First-principles data

MACE-MPA-0 (machine-learned potential) predicts that NiPd$_{2}$RhFe$_{4}$ [P4/mmm, tetragonal] has a polycrystalline shear modulus in the Voigt-Reuss-Hill approximation of 70.11 GPa, a VRH Young's modulus of 184.5 GPa, an elastic stiffness coefficient c$_{11}$ of 275.3 GPa, an elastic stiffness coefficient c$_{12}$ of 71.39 GPa, an elastic stiffness coefficient c$_{13}$ of 145.6 GPa and an elastic stiffness coefficient c$_{33}$ of 231.9 GPa.
HSE06 gives SnCd$_{2}$S$_{3}$ [Immm, orthorhombic] (at the lattice parameters of Pb$_{2}$SnS$_{3}$) a computed minimum direct band gap of 1.917 eV.
HSE06 predicts that Ag2HgGeS2Se2 [Fmm2] has a mass per unit volume of 5.904 g/cm³, a mean nearest-neighbor separation of 2.398 angstrom, a unit-cell edge length a of 8.062 angstrom, a cell parameter along the b axis of 8.268 angstrom, a c lattice constant of 12.00 angstrom and a ⟨d⟩ from the Hg site to its 4 NNs of 2.651 angstrom.
PET-OMat-S (machine-learned potential) gives Ti2Ge2Te7 [C2/m] (remark: without LO-TO splitting) a highest optical phonon frequency at Γ of 237 cm^-1.
rev-vdW-DF2 gives PtRhMo$_{2}$ [Cmmm, orthorhombic] a heat of formation of -0.25 eV/atom.
B1WC predicts that TlH$_{2}$N [P2$_{1}$/m, monoclinic] (+1% biaxial strain parallel to (001)) (remark: doubtful: a label or description may not fit the structure that was computed) has a computed minimum direct band gap of 1.862 eV.
r2SCAN gives AsNO [Cc] a volume of 15.0 Å^3/atom.
M06-SX predicts that 2H-barium nickel trioxide (biaxially strained by +1% in the (0001) plane) has a computed band-gap energy of 3.80 eV.